DFT (PBEsol) predicts that the Si impurity in a Σ7 [-111](321) symmetric tilt boundary of BCC W (1.06 at/nm² of solute) (remark: the same calculation in r2SCAN missed its lab check) has a ΔE_seg of the lowest-energy segregation site vs. the most stable bulk W site (negative = favourable) of -1.21 eV.